Computed values

When CHCHCHCHC* on Ir(211) is calculated with RPBE//rev-vdW-DF2 (remark: the same calculation in rev-vdW-DF2 missed its lab check), the formation energy (reference species: CH$_{4}$(g), H$_{2}$(g)) is 5.62 eV.
When Al/Rh-terminated RhAl(110) with adsorbed Rh(C$_{2}$H$_{5}$)F is calculated with RPBE//rev-vdW-DF2 (remark: the same calculation in rev-vdW-DF2 missed its lab check), the formation energy ΔE$_{f}$ with respect to solid rhodium and gaseous CH$_{4}$, HF and H$_{2}$ is 2.02 eV.
When SiN(CH$_{3}$)$_{2}$(ads) on Si-terminated WSi$_{2}$(112), tetragonal phase is calculated with RPBE//rev-vdW-DF2 (remark: the same calculation in rev-vdW-DF2 missed its lab check), the energy of formation from CH$_{4}$(g), NH$_{3}$(g), SiH$_{4}$(g) and H$_{2}$(g) is 2.16 eV.
When SiH$_{3}$ on the (110) surface of molybdenum precovered with 2.9 (CH$_{3}$)$_{3}$CN species per nm² (slab cell with a surface area of 1.75 nm²) is calculated with optB88-vdW//rev-vdW-DF2 (remark: the same calculation in rev-vdW-DF2 missed its lab check on clean surfaces; an adsorbed state may be short-lived), the formation energy (reference species: SiH$_{4}$(g), H$_{2}$(g)) is -1.77 eV.
We ran rev-vdW-DF2 on tmm adsorbed on N-terminated ε-TaN(10-11) (tmm: trimethylenemethane) (remark: this method missed its lab check) and found that its formation energy (reference species: CH$_{4}$(g), H$_{2}$(g)) is 1.83 eV.
When Ni(CH3CH(CH2)CH3)Cl adsorbed on Al/Ni-terminated NiAl(110) is calculated with rev-vdW-DF2 (remark: this method missed its lab check), the formation energy ΔE$_{f}$ with respect to solid nickel and gaseous CH$_{4}$, HCl and H$_{2}$ is 1.60 eV.
When RhH adsorbed on Rh(111) is calculated with RPBE//rev-vdW-DF2 (remark: the same calculation in rev-vdW-DF2 missed its lab check), the formation energy from bulk Rh and gaseous H$_{2}$ is 0.90 eV.
When PF adsorbed on Mo/N-terminated β-Mo2N(001) is calculated with rev-vdW-DF2 (remark: this method missed its lab check; some starts fell apart, so it may be short-lived), the formation energy taking HF(g), PH$_{3}$(g) and H$_{2}$(g) as reference states is -2.78 eV.
When Al-terminated RuAl(100) slab with adsorbed cyclo[C(CHC)CHCHCHCH] is calculated with RPBE//rev-vdW-DF2 (remark: the same calculation in rev-vdW-DF2 missed its lab check), the formation energy (reference species: CH$_{4}$(g), H$_{2}$(g)) is 10.10 eV.
We ran HSE06 on O_i in amorphous In$_{2}$O$_{3}$ (at a site where it rests at charge 0 as a peroxide ion, with O bonded to In at 2.22 Å, In at 2.28 Å, In at 2.34 Å, and O bonded to In at 2.15 Å, In at 2.51 Å, Fermi level at the conduction band minimum, against ½O2) (remark: a learned potential made the glass; not checked against measurements, and a related check on crystals missed; a single hole may be bound too weakly; one site in one model) and found that its energy of formation for charge state -1 is 0.29 eV.
When SiH$_{2}$N(C(CH$_{3}$)(NCH(CH$_{3}$)$_{2}$))(CH(CH$_{3}$)$_{2}$)(ad) on the (100) face of CoSi ending in a mixed Co–Si layer is calculated with rev-vdW-DF2 (remark: this method missed its lab check), the energy of formation from CH$_{4}$(g), NH$_{3}$(g), SiH$_{4}$(g) and H$_{2}$(g) is 4.00 eV.
We ran r2SCAN+rVV10//rev-vdW-DF2 on surface-bound CH$_{3}$O on silicon-terminated TaSi$_{2}$(10$\bar{1}$2) (remark: the same calculation in rev-vdW-DF2 missed its lab check) and found that its formation energy taking CH$_{4}$(g), H$_{2}$O(g) and H$_{2}$(g) as reference states is -0.22 eV.
We ran HSE06 (relaxed in HSE06) on interstitial Cl in amorphous In-Zn oxide (In:Zn = 2:1) (at a site where it rests at charge -1 as a chloride ion, with Cl bonded to Zn at 2.38 Å, Zn at 2.39 Å, In at 2.67 Å, Fermi level at the conduction band minimum, against ½Cl2) (remark: a learned potential made the glass; not checked against measurements; one site in one model; includes a lasting rearrangement of the glass) and found that its energy of formation for charge state -1 is -0.06 eV.
When TiI₂/C54-TiSi₂(111) (Si-terminated) is calculated with optB88-vdW//rev-vdW-DF2 (remark: the same calculation in rev-vdW-DF2 missed its lab check), the formation energy, ΔE$_{form}$, using solid Ti, HI gas and H$_{2}$ gas as references is -4.00 eV.
We ran RPBE//rev-vdW-DF2 on CH$_{3}$N(C)CHCNC* on Co(0001) (remark: the same calculation in rev-vdW-DF2 missed its lab check) and found that its formation energy taking CH$_{4}$(g), NH$_{3}$(g) and H$_{2}$(g) as reference states is 9.46 eV.
When c-[C(C(CH)(CH$_{2}$))CH(O)CHC(C)CHCH] adsorbed on Ru(0001) is calculated with optB88-vdW//rev-vdW-DF2 (remark: the same calculation in rev-vdW-DF2 missed its lab check), the formation energy taking CH$_{4}$(g), H$_{2}$O(g) and H$_{2}$(g) as reference states is 9.56 eV.